Calculated properties

vdW-DF3-opt2 predicts that the (10-10) surface of MgPd3Au3 (P63/m) (12.8 Å film) has a computed energy gap of 0.00 eV.
PBEsol gives substitutional Ni on the Ru site in MgSc3Ru2 (P4/mmm) (substitution level 1/8) a density of states N(E) averaged over approximately EF ± 0.4 eV of 0.555 states/eV per atom.